Computed values

## Al3 Cu1 Ir1 (11$\bar{2}$0) surface (P3m1, no. 156), 8.4 Å thick
DFT-LDA results
remark: doubtful: it includes the strain energy of another functional's geometry
γ$_{surf}$: 1.74 J m-2

## As2 B1 Ga1 (11$\bar{2}$0) surface (R3m, no. 160), 7.4 Å thick
RPBE results
remark: doubtful: it includes the strain energy of another functional's geometry
γ$_{surf}$: 0.27 J m-2

## Mg2SnSiN4 (C2), neutral Mg-on-Si antisite, 32-atom cell
GGA-PBEsol results
largest local magnetic moment (spin contribution): 0.284 Bohr magnetons

## Hg4TeSO8 (P2)
GGA-PBEsol results
effective mass of electrons: 0.31 m_e

## Al2 Ga1 In1 N4 (Cm, no. 8), point defect V$_\text{Ga}^{×}$ (site 1 of 2), relative to the pure elements, supercell of 32 atoms
GGA-PBE results
defect formation energy: 6.63 eV

## Mo1 Si8 Ti2 W1 (C222, no. 21)
PET-OMAD-S (machine-learned potential) results
speed of sound (shear waves, polycrystal): 4.398 km/s
elastic Debye temperature θ$_D$: 608.0 K

## GeBi2Te4 (R3m), neutral Ge-on-Bi antisite (site 2 of 2), 28-atom cell, from the pure elements
DFT-LDA results
remark: doubtful: it includes the strain energy of another functional's geometry
defect formation energy: 0.49 eV

## K4Na4O2I3Cl (Amm2)
MACE-MPA-0 (machine-learned potential) results
formation enthalpy: -1.40 eV per atom

## TaNb2N3 (P-6m2), neutral Ta vacancy, 24-atom cell
GGA-PBE results
average displacement of first-nearest-neighbor atoms away from the defect site: 0.084 Å
maximum host-atom displacement: 0.113 Å

## Ge1 Ni2 Si1 (010) surface (P2$_1$/m, no. 11), 3.4 Å thick
GGA-PBE results
WF: 4.53 eV

## Hg1 S5 Zn4 (R3m, no. 160)
Stillinger-Weber (force field) results
volume: 20.8 Å³/atom

## MnP-type palladium monogermanide
GGA-PBEsol results
density of states within about 0.4 eV of the Fermi energy: 0.280 states/eV per atom